Compound & Symmetry & Case & Method & Remark & Result \\
\hline
Ru(0001)-(2×2) with 0.25 ML of O in hcp sites & - & Cl atom (bonded to 3 Ru of the surface) of reacted MoCl5 (split into Cl4Mo (on Ru) and Cl (on Ru)), adsorbate coverage of 0.99 per nm² & PBEsol ΔSCF on r2SCAN+rVV10 geometries & its lab check passed, but had no case like this; other products may be lower & Cl 2p3/2 binding energy (referenced to the Fermi level, calibrated to one measured line) 198.52 eV \\
InGaZnO4 (IGZO) & P2/m & Al–Zn defect pair (Al_{Ga}–Zn_{Ga}), spin-1/2 centre with charge 0 and pseudo-Cs symmetry, Ga/Zn row-ordered structure & HSE06 & - & net unpaired spin on all aluminum atoms combined -0.01 electrons; net unpaired spin on all gallium atoms combined 0.00 electrons; net unpaired spin on all indium atoms combined 0.00 electrons; net unpaired spin on all oxygen atoms combined 1.01 electrons; net unpaired spin on all zinc atoms combined 0.01 electrons \\
the reaction Ni(iPr-dad)2(g) + 2 SiH4(g) → NiSi2(s) + 8/3 CH3C(CH2)NH2(g) + 4/3 CH2CNH(g) + 8/3 C2H4(g) + 10/3 H2(g) & - & iPr-dad: 1,4-diisopropyl-1,4-diazabutadiene & r2SCAN+rVV10//rev-vdW-DF2 & this method missed its lab check, putting depositions too far uphill & ΔE_elec of reaction 3.74 eV; Gibbs free energy change at 200 °C for gaseous reactants and products each at 1 bar -2.15 eV; Gibbs free energy change at 300 °C for gaseous reactants and products each at 1 bar -3.29 eV; Gibbs free energy change at 400 °C for gaseous reactants and products each at 1 bar -4.42 eV \\
aqueous Si(OSiH3)(OH)F-OSiH3 + OH⁻ reaction (Si–O cleavage, SiO2 cluster model) & - & 3 extra explicit H2O, [etchant] = 1 M, associative pathway & DLPNO-CCSD(T)/CBS//B3LYP-D4 plus ωB97M-V/SMD solvation & this method missed its lab check & ΔG‡(25 °C, largest rise from reactants or any earlier minimum) 68.4 kJ/mol; log10 of the Eyring rate constant per bond (s⁻¹) at 25 °C and 1 M etchant 0.8 \\
clean Mo(110) surface & - & tetrakis(dimethylamido)hafnium adsorbed on a full inhibitor layer of butanal (bound by butanal → C4H7O* + ½ H2; 5.9 per nm²), in-plane cell area 1.54 nm² & r2SCAN+rVV10 & - & closest approach of the molecule's N to any inhibitor H atom 2.63 Å; elevation of the precursor's Hf above the highest non-hydrogen atom of the undisturbed layer 3.2 Å; q_Bader of the adsorbed molecule 0.01 e \\
wurtzite GaN doped with 25% Sb on the cation sites & - & fully relaxed, one Ga36Sb12N48 SQS, lowest unconstrained polarization switching pathway found for 48 f.u. & HSE06 on r2SCAN+rVV10 geometries & not checked against measurements; the saddle is unconfirmed & polarisation switching barrier 41.6 meV per formula unit \\
CoSi2 (cobalt disilicide) & Fm-3m & fluorite-type structure, in uniaxial strain normal to (111), lateral lattice held & r2SCAN & not checked against measurements; in r2SCAN an instability sets in before the peak; the crystal gives way abruptly & theoretical strength σth without Poisson contraction (uniaxial strain, first Cauchy stress peak) 39.4 GPa; critical engineering strain εc at peak tensile stress 33.8 % \\
diamond cubic Si & Fd-3m & Au on Si's site next to B on Si's site, charge 0, spin 1, about C1 symmetry, nucleus: Au with 1 B at 2.27 Å and 3 Si at 2.47 to 2.49 Å, part of the defect, 2.27 Å from the atom with the most spin & r2SCAN on HSE06 geometries & the ground state is unsure & Voronoi spin population of the atom 0.297 electrons \\
clean Cu(111) surface & - & reaction HfCl4 → HfCl3* + Cl* at a full inhibitor layer of 1,2,4-triazole (bound by triazole → C2H2N3* + ½ H2; 5.4 per nm²), 1.48 nm² periodic slab, gas held at 10 Pa & transition-state theory on r2SCAN+rVV10 & not checked against measurements; from a constrained structure, not a true saddle; the inhibitors move aside, over an unknown barrier; with estimated vibrations & Arrhenius activation energy at 250 °C, relative to the adsorbed state 0.33 eV; log10 of the attempt frequency for reaction from the adsorbed state in s⁻¹ at 250 °C 13.1; log k (base 10, k in s⁻¹) for the surface reaction from the adsorbed state at 250 °C 10.0; log10 kr (reverse reaction, kr in s⁻¹) at 250 °C 7.1; log10 of the one-way (forward) rate per site in s⁻¹ at 250 °C, with no reverse reaction 4.1 \\
amorphous SiO2 surface carrying 4.1 × 10¹⁴ OH/cm² & - & band of the antisymmetric C-H stretch of CH3 bonded to N (mixed with the antisymmetric C-H stretch of CH3 bonded to Si; the higher in wavenumber of 2 such; 2 modes per cell) at the reacting site after the step O-H* + SiMe3(NMe2) → O-SiMe2(NMe2)* + CH4, 1.5 nm² per periodic cell & rev-vdW-DF2 & not checked against measurements; one small patch, and a learned potential made the glass; the product may have lower forms & integrated IR absorption intensity per cell, polarised along the surface normal 6.3 km/mol \\
rock salt Al0.75Sc0.25N with compensating vacancies on 4.17% of the cation sites and compensating vacancies on 4.17% of the N sites & - & stress-free, one quasi-random Al34Sc12N46 cell & r2SCAN+rVV10 & - & mean net Bader charge of Al 2.52 e; mean net Bader charge of Sc 1.89 e; mean net Bader charge of N -2.35 e \\
(110) surface of ZnF2 & - & reaction Zn* + 2 F* + SiBr4(g) → Zn vacancy + ZnFBr(g) + SiFBr3(g) at a top Zn atom (originally bonded to 5 F), 1.65 nm² slab cell & r2SCAN+rVV10 & this method missed its lab check on which materials etch & overall ΔE per removed atom 2.64 eV \\
In-Ga-Zn oxide (amorphous, 1:1:2 metal atomic ratio) & - & H atom (neighbours Zn at 1.78 Å (which has 5 O); nearest O at 2.14 and 2.38 Å) with the most spin in its sphere at interstitial H (charge 0; as H on metal; nearest metals Zn at 1.8 Å, Ga at 2.7 Å, Zn at 2.9 Å, In at 2.9 Å and In at 3.2 Å) & HSE06 on r2SCAN geometries & a learned potential made the glass; the structure isn't a minimum in HSE06; this form is never the stable one in HSE06 & s-orbital spin population in the atom's PAW sphere 0.297 electrons \\
interstitial F in a stack of amorphous HfO2 between TiN(001) electrodes with 5.2 extra O per nm² & - & 2.3 angstrom beneath interface no. 1 within the electrode, 8.6×10¹³ per square centimetre & LAK & one site in one model; the defect moves or rebonds away from this site; only metastable here; includes a wider rearrangement of the stack; another form of the defect shifts it differently; only its sign was checked against measurements & change in n-type Schottky barrier height, ΔSBH_n (positive with rising EWF) -0.20 eV \\
non-crystalline HfO2 with 6.7 surface OH groups per square nanometer & - & tetrakis(dimethylamido)hafnium adsorbed on a full inhibitor layer of methanethiol (bound by MeSH + OH* → CH3S* + H2O; 3.3 per nm²), less one molecule per cell,, in-plane cell area 1.19 nm² & optB88-vdW//r2SCAN+rVV10 & not checked against measurements; one patch of a glass that a learned potential made & adsorption energy of the intact molecule, negative when bound -1.49 eV \\
reaction SiCl* → Cl* + Si* on Ni/Si-terminated NiSi(010) (axes b < a < c) & - & - & r2SCAN+rVV10//rev-vdW-DF2 & the same calculation in rev-vdW-DF2 missed its lab check; the saddle is mainly another motion than the bond's breaking & energy barrier for the surface reaction from the adsorbed initial state 0.54 eV \\
gas-phase dissociation ZnEt(NEtMe)⁺ → Zn(NEtMe) + C2H5⁺ & - & - & ωB97M-V//ωB97X-D3(BJ) & not checked against measurements & D(0 K) 3.82 eV \\
non-crystalline Al2O3 layer over a non-crystalline InGaZnO4 underlayer & - & added N atom (bonded to 1 H at 1.01 Å, 1 Al at 1.82 Å, 1 Ga at 1.98 Å and 1 In at 2.21 Å; 0.7 Å into the amorphous InGaZnO4 from the interface) at an O vacancy with added NH (charge 0; 1.2 Å into the amorphous InGaZnO4 from the interface) in a stack & PBEsol ΔSCF on HSE06 geometries & atoms' shifts narrowly missed their lab check; one small model of the interface & N 1s core level to amorphous InGaZnO4 VBM energy separation (calibrated to one measured peak) 395.71 eV \\
the aqueous cleavage of the Si-N bond of Si(NH2)3-NH2 (a cluster model of silicon nitride) by water (helped by HF) & - & 3 further explicit waters, etchant at 1 mol/L, associative path & LC-ωPBE-D3(BJ)/SMD//B3LYP-D4 & this method missed its lab check; the change with temperature is unreliable; ωB97M-V's Si-N barriers are far below those from measured etch rates & log10 of the Eyring rate constant per bond (s⁻¹) at 80 °C and 1 M etchant 4.2 \\
In-Ga-Zn oxide (amorphous, 1:4:1 metal atomic ratio) & - & O atom (bonded to 2 Ga and 1 Zn; 2.96 Å from the defect) at an O vacancy holding two H (charge +2; as one H on metal and a hydroxyl; the missing O was bonded to 1 In and 2 Ga; nearest metals Ga at 1.6 Å, Ga at 2.0 Å, In at 2.6 Å, Ga at 3.2 Å and Ga at 3.3 Å) & r2SCAN & such values missed their lab check; a learned potential made the glass & ¹⁷O quadrupolar coupling constant C_Q -4.66 MHz; electric-field-gradient (EFG) asymmetry η 0.52 \\
In-Ga-Zn oxide (amorphous, 1:2:1 metal atomic ratio) & - & O atom (neighbours In at 2.07 Å (which has 5 O), In at 2.09 Å (5 O), In at 2.24 Å (5 O); 3.09 Å from the defect) at an O vacancy holding two H (charge +1; as H2; the missing O was bonded to 2 In, 1 Ga and 1 Zn; nearest metals Zn at 2.3 Å, In at 2.3 Å, In at 2.5 Å, Ga at 2.5 Å and In at 3.3 Å) & LAK on r2SCAN geometries & not checked against measurements; a learned potential made the glass; this form is never the stable one in HSE06 & ¹⁷O Fermi contact term -21.8 MHz; smallest-magnitude principal component of the oxygen-17 hyperfine interaction -14.3 MHz; ¹⁷O hyperfine tensor eigenvalue of second-largest magnitude -14.5 MHz; largest-magnitude principal value of the ¹⁷O hyperfine tensor -36.4 MHz \\
rutile germanium dioxide & P42/mnm & N–H defect pair (N_{O}–H_{i}), charge +1, spin 1/2, about Cs symmetry, nucleus: Ge with 5 O at 1.87 to 1.89 Å and 1 N at 1.95 Å, 1.95 Å from the atom with the most spin & PBEsol on HSE06 geometries & the isotropic part lacks core polarization & ⁷³Ge isotropic HF parameter a 12.8 MHz; ⁷³Ge axial hyperfine parameter b (defined by A∥ = a + 2b) 0.31 MHz \\
isolated neutral Al–V atom pair & - & pair energy minus the sum of the isolated-atom energies, lowest state found & scalar-relativistic r2SCAN & not checked against measurements & interaction energy at a separation of 0.45 Å 878.4 eV; interaction energy at a separation of 0.5 Å 647.5 eV; interaction energy at a separation of 0.6 Å 381.3 eV; interaction energy at a separation of 0.7 Å 244.8 eV \\
α-alumina & R-3c & substitutional vanadium impurity at the Al site, Δμi = 0 for all elements, relative to the elemental phases & rev-vdW-DF2 with HSE06 band edges & not checked against measurements & E_form (EF at midgap) 2.79 eV; defect charge state q (EF at midgap) 0.00 e \\
fluorinated bixbyite In2O3(111) with a bridging fluorine density of 3.4 × 10¹⁴ cm⁻² & - & surface In atom (bonded to 3 O and 3 F; 1.5 Å below the surface's top heavy atom) & HSE06 ΔSCF on r2SCAN+rVV10 geometries & its lab check passed, but had no case like this & XPS chemical shift of In 3d5/2 from the substrate component 0.99 eV \\
TiN (100), bare & - & reaction SiH2I2 → SiH2I* + I* at a full inhibitor layer of aniline (bound by aniline → C6H6N* + ½ H2; 4.5 per nm²), 1.78 nm² periodic slab, gas held at 10 Pa & transition-state theory on optB88-vdW//r2SCAN+rVV10 & not checked against measurements; from a constrained structure, not a true saddle; the product can fall back, so it assumes a further step that takes 1 s; the top may be a constrained point on the way into the layer; with estimated vibrations & common logarithm of the net per-site reaction rate in s⁻¹ at 250 °C, competition from other reactions ignored -16.9; common logarithm of the net per-site reaction rate in s⁻¹ at 400 °C, competition from other reactions ignored -16.0; common logarithm of the net per-site reaction rate in s⁻¹ at 550 °C, competition from other reactions ignored -15.4 \\
wurtzite AlN co-doped with Be (12.5% of cation sites) and Ge (12.5% of cation sites) & - & σ = 0, monodomain, single SQS configuration, Al36Be6Ge6N48 & LDA & not checked against measurements & elastic constant C11 390 GPa; elastic constant C12 136 GPa; elastic constant C13 107 GPa; elastic constant C33 370 GPa; elastic constant C44 113 GPa \\
perovskite SrTiO3 with 1 La for Sr and 1 Al for Ti in 4 formula units & - & lowest arrangement found, (111) film at 0% biaxial strain, space group P1, pseudocubic axes a ≤ b ≤ c & r2SCAN+rVV10 & not checked against measurements; functionals disagree on how polar it is; for one orientation of the dopants; omits the quantum motion that keeps real SrTiO3 non-polar; includes local shifts around the defects & mean polar displacement Δ_Ti along a 0.001 Å; average b-axis polar displacement of titanium atoms 0.003 Å; site-averaged Ti polar displacement δc 0.006 Å; formal-charge ionic polarization 0.7 μC/cm² \\
amorphous Si3N4 with 4.3 NH2 and 4.3 NH per nm² & - & surface Si atom (bonded to 3 N, and to N of the adsorbate; 1.3 Å below the adsorbate-free surface's top heavy atom) beside intact adsorbed ZrCp(NMe2)3, coverage 0.86 per nm² & r2SCAN ΔSCF on r2SCAN+rVV10 geometries & its lab check passed, but had no case like this; one small patch, and a learned potential made the glass; the surface is metastable, as it has a lower form; partly dissociated, with a bond stretched by over 18%; a bond of the surface opens & Si 2p3/2 BE (vs. E_vac of the adsorbate-free surface, one-point calibration to experiment) 106.02 eV; XPS chemical shift of Si 2p3/2 from the substrate component 0.79 eV; initial-state component of the Si 2p3/2 binding energy shift with respect to the substrate line 0.74 eV; final-state contribution to the Si 2p3/2 core-level shift relative to the substrate peak 0.05 eV \\
aqueous [Zn(HCO3)(OH)(H2O)3] & - & trigonal bipyramidal, singlet, ligand bound by 1 O, protonated at O; ligand, in any protonation state: carbonate & ωB97M-V/SMD//B3LYP-D4 with no outer waters & - & highest occupied molecular orbital (HOMO) energy -10.185 eV; LUMO energy level (E_LUMO, potentially a diffuse state) 0.517 eV; continuum solvation energy -146.0 kJ/mol; dipole moment 7.08 D \\
amorphous In-Ga-Zn oxide (In:Ga:Zn = 2:1:1) & - & In atom (bonded to 6 O at 2.10 to 2.65 Å), defect-free, quenched sample 6 & HSE06 on r2SCAN geometries & such values missed their lab check, which had only other elements; a learned potential made the glass & quadrupole coupling constant C_Q of ¹¹⁵In 270 MHz \\
aqueous cleavage of the In-O bond of In(OH)2(H2O)-OSi(OH)3 (a cluster model of a silicate of In) by acid hydrolysis with H3O⁺ & - & 3 additional explicit water molecules, 1 M etchant, hydrolysis & r2SCAN-D4/SMD//B3LYP-D4 & this method missed its lab check; includes the metal's uptake of water; the metal may hold too few waters; forms with a further bridge, which can be much lower, were left out & complexation free energy at 25 °C (reactant complex minus separated reactants) -61.7 kJ/mol; activation free energy ΔG‡ for breaking the In-O bond at 25 °C (referenced to infinitely separated reactants) -22.1 kJ/mol; ΔGPC relative to isolated reactants (T = 25 °C) -30.3 kJ/mol \\